{"formula": "SrBeAsH", "sg": "P4/nmm", "case": "neutral Be vacancy, 32-atom cell", "xc": "DFT-PBEsol", "calculated widest DOS gap near the Fermi level EF [eV]": 0.910, "calculated energy separation between the highest filled and lowest empty states [eV]": 0.000}
{"formula": "B₂CNiRhY", "sg": "I4̄m2", "xc": "hybrid DFT (HSE06)", "average DOS within approximately ±0.2 eV of the Fermi level [states/eV per atom]": 0.168}